Formula & System & Functional & Remark & Core-level Cl 2p3/2 binding energy (from the vacuum level of the adsorbate-free surface, calibrated to one measured line) [eV] \\
\hline
AlN(10$\bar{1}$0) with coadsorbed NH$_{2}$ and H, one on each first-layer Al and N atom, respectively & Cl atom (in Cl3Hf; bonded to Hf; accepting an H bond from N; one of 3 alike) of the adsorbed product of the step N-H* + HfCl4 → N-HfCl3* + HCl, coverage 1.08 per nm² & r2SCAN ΔSCF on r2SCAN+rVV10 geometries & its lab check passed, but had no case like this; the product may have lower forms & 202.75 \\